Simulation summary

1. reaction TiBr₄* → TiBr₃* + Br* on Al-terminated Al₃Ti(110) precovered with 5.7 C₂H₅ per nm², 1.4 nm² surface supercell: RPBE//rev-vdW-DF2 (remark: the barrier may be too high, as the path starts above the reactants' lowest state; the program warned about an electronic state; the layer rearranges into a higher form than its reference, and a lower one may exist; only an estimate, as no saddle converged; it binds differently on the clean surface; the clean surface's value is doubtful) energy of the transition state less that on the clean surface, both relative to the gas 2.87 eV
2. O migration in bulk fcc Ir: RPBE (remark: the same calculation in r2SCAN missed its lab check) activation energy including any defect formation 2.63 eV
3. α-quartz SiO₂ [P3₂21], B_Si-Zr_Si pair, charge 0, spin 1/2, about C1 symmetry, nucleus: B with 4 O at 1.40 to 1.49 Å, part of the defect, 1.48 Å from the atom with the most spin: r2SCAN on HSE06 geometries quadrupole coupling eQVzz/h of ¹¹B 1.04 MHz, net spin on the atom (in its Voronoi cell) -0.015 electrons
4. Ru(0001), with a quarter layer of O in hcp hollows (2×2), C atom (bonded to H, 2 C and Ru; one of 5 alike) of intact adsorbed (benzene)(1,3-cyclohexadiene)ruthenium, coverage 0.99 per nm²: RPBE ΔSCF on r2SCAN+rVV10 geometries (remark: its lab check passed, but had no case like this; partly dissociated, with a bond stretched by over 18%; at best metastable, as a reacted form is lower) core-level C 1s binding energy (from the Fermi level, calibrated to one measured line) 284.33 eV